Simulation summary

formula  space group  method  ΔHf [eV per atom]  experimental value
P (elemental phosphorus)  Pm-3m, cubic  DFT (LDA)  -0.03  P (phase not stated): formation enthalpy -4.2 kcal/mol (relative to solid P4)
SnPbCs2I6  R3, rhombohedral  hybrid DFT (HSE06)  -1.06  -
K5AuSn4  I-4  DFT (r2SCAN)  -0.33  -
BeCaLi2N2  R-3m, rhombohedral  DFT (r2SCAN)  -0.84  -